DFT results

## GaSb (F-43m) with C on 1.56% of the Sb sites (2.7×10²⁰ cm⁻³), periodic array of neutral dopants, at the undoped r2SCAN+rVV10 lattice, site symmetry -43m
r2SCAN results
remark: not checked against measurements
⟨dNN⟩ around C: 2.077 Å
displacement Δr of C relative to the host lattice site: 0.00 Å
⟨dNN⟩ of the replaced atom in the pure host: 2.643 Å

## alpha-Al2O3 (#167), complex of Al-site C and O-site Cl, charge 0, atom: O with 1 C at 1.39 Å and 2 Al at 1.88 to 2.15 Å, 1.4 Å from the defect
HSE06 ΔSCF on r2SCAN geometries results
remark: such values missed their lab check
EB(O 1s) − EB(O 1s, perfect crystal): 1.41 eV

## a free-standing (001) film of 6 cation layers cut from polar orthorhombic (Pca21) Hf0.5Zr0.5O2, polar axis c, Hf and Zr in alternate planes, 1×2 cell, with 2 × (OH⁻ added on the positive face and H⁺ added on the negative face), doped with 2 N for O and 1 O vacancy per 53 Å² cell, dopants in the outermost cation layer at the polarization's negative face
r2SCAN+rVV10 results
remark: not checked against measurements; includes a lasting rearrangement of the host
average bond-vector distortion on doping, cation layer 1 counted from the P⁺ face: 0.00 Å
average bond-vector distortion on doping, cation layer 2 counted from the P⁺ face: 0.01 Å
average bond-vector distortion on doping, cation layer 3 counted from the P⁺ face: 0.02 Å
average bond-vector distortion on doping, cation layer 4 counted from the P⁺ face: 0.06 Å
average bond-vector distortion on doping, cation layer 5 counted from the P⁺ face: 0.25 Å
average bond-vector distortion on doping, cation layer 6 counted from the P⁺ face: 0.69 Å

## N on O's site in amorphous In-Ga oxide (In:Ga = 1:5), at an O site originally bonded to Ga at 1.86 Å, Ga at 1.89 Å, In at 2.08 Å, Fermi level at the conduction band minimum, against ½N2 and ½O2
DD-PBE0 results
remark: a learned potential made the glass; not checked against measurements, and a related check on crystals missed; a single hole may be bound too weakly; one site in one model
ΔEf (charge 0): 4.59 eV